Simulation summary

VPt5 in Cmmm; rev-vdW-DF2 (remark: doubtful: it includes the strain energy of another functional's geometry); formation energy -0.3 eV/atom
Ba3 In1 N3 in P63/m; DFT (r2SCAN); formation energy -0.5 eV/atom
Pd1 S4 Se2 Ta2 in C2/m; DFT (r2SCAN) (remark: doubtful: it includes the strain energy of another functional's geometry); formation energy -0.9 eV/atom
Be2 Mg1 S2 Se1 in Cc; PET-OMat-S (machine-learned potential); formation energy -1.1 eV/atom
Ge3 Pb2 Se1 Te4 in Imm2; DFT (r2SCAN); formation energy -0.2 eV/atom
V1 W1 in Fd-3m; hybrid DFT (HSE06); formation energy -0.1 eV/atom
BaRuP in P4/nmm; GAM; formation energy -0.7 eV/atom
RuW2N3 in R32; DFT (PBEsol); formation energy -0.1 eV/atom
Al2 Ba1 Ga1 In1 Sr1 in Imm2; DFT (PBEsol); formation energy -0.4 eV/atom
C3 V4 in C2/m; DFT (PBEsol); formation energy -0.5 eV/atom
In3GaP3As in Amm2; revTPSS (remark: doubtful: it includes the strain energy of another functional's geometry); formation energy -0.2 eV/atom
Ag3 Ca1 Mg2 in P4/mmm; MACE-MPA-0 (machine-learned potential); formation energy -0.3 eV/atom
C2 Hf1 Nb1 Ta1 in Imm2; DFT (r2SCAN); formation energy -0.8 eV/atom
Pt2 Rh1 Zn1 in P4/mmm; DFT (PBEsol); formation energy -0.3 eV/atom
C2 P1 Sn1 Ti4 in P-6m2; SCAN; formation energy -1.0 eV/atom
C3 Nb2 Ta2 in R3m; DFT (r2SCAN); formation energy -0.7 eV/atom
Cd1 Te5 in P2/m; AM05; formation energy -0.1 eV/atom
RbK2ReO4 in I-4; SevenNet-0 (machine-learned potential); formation energy -1.6 eV/atom
Sn2CGe in R3m; LAK (remark: doubtful: it includes the strain energy of another functional's geometry); formation energy 0.7 eV/atom
ordered Hf0.5Ti1.5Ge in I4mm; DFT (PBEsol); formation energy -0.7 eV/atom
C40 tantalum digermanide; PET-MAD-S 1.6 (machine-learned potential); formation energy -0.2 eV/atom
In3PAsSb in P3m1; DFT (r2SCAN); formation energy -0.3 eV/atom
Ag1 Cu2 In1 Sn8 in I4/mmm; r²SCAN+rVV10; formation energy 0.1 eV/atom
Ga1 Pd1 Y2 in Amm2; DFT (PBEsol); formation energy -0.8 eV/atom